Calculated properties

| formula | symmetry | case | functional | remark | result |
|---|---|---|---|---|---|
| Si | Fd-3m, #227 | cleavage fracture along a (111) sheet of H_i defects, 2 H per primitive in-plane unit cell (planar density 15.61 × 10¹⁴ cm⁻²), electrically neutral cell, fracture plane between layers originally 2.36 Å apart | HSE06 on r2SCAN geometries | not checked against measurements; the guests by themselves already part the crystal | change in relaxed work of separation per H atom (bulk-to-surface segregation energy, negative if embrittling) -1.28 eV; relative shift of the relaxed separation work from the pure-crystal value -99.7 %; ideal work of separation to form two relaxed surfaces 0.008 J/m2 |
| C54 TiSi2(001) with one adsorbed F atom per cell | - | 157 Å² surface cell, with a the shortest axis and c the longest | LAK + Boltzmann transport | the same calculation in r2SCAN missed its lab check on pure metals; the bare face reconstructs in this cell | surface diffuseness 1 − p (0 = fully specular) 0.479; dρ/d(1/t) per surface in the thick-film limit, averaged over transport directions 7.84 μΩ cm nm; surface-scattering contribution to the resistivity–thickness product per surface, thick-film limit, current along [100] 7.78 μΩ cm nm; surface-scattering contribution to the resistivity–thickness product per surface, thick-film limit, current along [010] 7.92 μΩ cm nm; diffuse-scattering cross-section of a single defect 33.4 Å²; increase in ρt over the clean surface, normalized to 1 defect per nm² 5.47 μΩ cm nm |
| titanium on the Al sublattice at the Σ5 (310)[001] symmetric tilt grain boundary in L1₂-ordered Al3Sc | - | GB solute coverage = 1.89 atoms nm⁻² | PBEsol + Landauer transport | the same calculation in r2SCAN missed its lab check on pure metals' clean boundaries; what a magnetic solute adds depends strongly on the functional; the functionals differ on the solute's moment; may not be converged; its magnetic state is unsure | ΔRA relative to the clean boundary 0.090 fΩ m²; area-normalized resistance 1.85 fΩ m²; mean reflection coefficient for electrons 51.8 %; Landauer conductance per unit area 0.2797 ×10¹⁵ S/m² |
| gaseous WOI⁻ | - | triplet, anion of: iodooxotungsten | ωB97X-D3(BJ) | a ground state's spin is unsure | Hirshfeld charge of the tungsten atom -0.17 e; Hirshfeld charge of the oxygen atom -0.43 e; Hirshfeld charge of the iodine atom -0.40 e; Hirshfeld spin population ρ_spin(W) 2.03; Hirshfeld spin population ρ_spin(O) -0.06; Hirshfeld spin population ρ_spin(I) 0.03 |
| SiH4/H:4H-SiC(0001), with each top-layer Si bonded to a single H | - | molecular adsorption, coverage 1.02 nm⁻² | r2SCAN+rVV10 | - | deformation energy of the substrate 0.00 eV; adsorbate deformation energy 0.00 eV; ΔE_int of the deformed adsorbate and slab -0.13 eV; E_ads,nl (nonlocal dispersion part of the adsorption energy) -0.10 eV; change in zero-point energy upon adsorption 0.02 eV; largest harmonic wavenumber of the adsorbed species 2237 1/cm |
| neutral Ba atom interacting with a neutral W atom in vacuum | - | lowest-lying state found, unrestricted orbitals | scalar-relativistic r2SCAN | spin-contaminated, so the true ground state's may differ | net number of unpaired electrons at 0.7 Å 2; net number of unpaired electrons at 1.5 Å 0.00; net number of unpaired electrons at 1.6 Å 0.00; net number of unpaired electrons at 1.8 Å 0.00; net number of unpaired electrons at 2 Å 0.00; net number of unpaired electrons at 2.6 Å 4 |
| gas-phase reaction Sn(NEtMe)4 + H2O → Sn(NEtMe)3(OH) + HNEtMe | - | - | PBE0-D3(BJ) | - | imaginary frequency of the transition state (absolute value) 878 1/cm; r‡(O···H), breaking 1.191 Å; r‡(Sn···N), breaking 2.166 Å; forming N-H bond length in the transition state 1.293 Å; forming Sn-O bond length in the transition state 2.402 Å |
| aqueous cleavage of the Si-O bond of Si(OH)2-O in the ring Si(OH)2O(Si(OH)2O) (a cluster model of strained SiO2) by water (helped by H3PO4) | - | extra explicit waters: 3, etchant: 1 M, mechanism: associative | PBE0-D3(BJ)/SMD//B3LYP-D4 | this method missed its lab check; in ωB97M-V/SMD it lies below a neighboring minimum, so is no barrier from that side | Gibbs free energy change from the isolated reactants to the second transition state (hydrogen transfer) at 25 °C 10.4 kJ/mol; free energy of the third transition state (Si-O bond breaking with hydrogen transfer) with respect to the isolated reactants at 25 °C 6.8 kJ/mol |
| gas-phase reaction CH2CHCHCCCH2 → CH2CCHCCCH2 + H | - | - | ωB97M(2)//PBE0-D3(BJ) | not checked against measurements | reaction enthalpy ΔrH at T = 298 K 379.9 kJ/mol |
| [NbOF(OH)2(H2O)2] in aqueous solution | - | singlet state, distorted octahedral geometry | B3LYP-D4/C-PCM with no outer waters | - | length of the O–H bond to the most positive H atom 0.972 Å; zero-point vibrational energy 207.2 kJ/mol; CN_Nb 6 |
| methylated amorphous SiO2 (a model of SiOCH), with 2.8 Si-CH3 and 1.4 OH per nm² | - | reaction O-H* + Ru(C6H6)(chd) → O-Ru(C6H6)(chd·H)* (Ru(C6H6)(chd) = (benzene)(1,3-cyclohexadiene)ruthenium) at a full inhibitor layer of bis(dimethylamino)dimethylsilane (bound by SiMe2(NMe2)2 + H* → SiC4H12N* + C2H7N; 0.7 per nm²), 1.45 nm² cell, gas at 10 Pa | transition-state theory on r2SCAN+rVV10 | not checked against measurements; a spectator ligand has slipped on or left its metal; one patch of a glass that a learned potential made; the slab may have a lower form; with estimated vibrations | activation energy of the reaction from the adsorbed state, from the local Arrhenius slope at 250 °C 2.16 eV; lg(A/s⁻¹) for the forward reaction of the adsorbed reactant, T = 250 °C 11.5; common logarithm of the forward reaction rate coefficient (per second, from the adsorbed state) at 250 °C -9.3; base-10 logarithm of the reverse rate coefficient in s⁻¹ at 250 °C -2.5; log10 of the probability of reaction per gas-surface collision at 250 °C -21.8 |
| Sn substituting for Ti in amorphous TiSi | - | mean of the per-site values | r2SCAN | a learned potential made the glass | atoms-in-molecules (AIM) charge on Sn -0.16 e; atoms-in-molecules (AIM) volume of Sn 21.0 Å³; local moment on the Sn atom 0.0 μB; minimum interatomic distance to Sn 2.67 Å |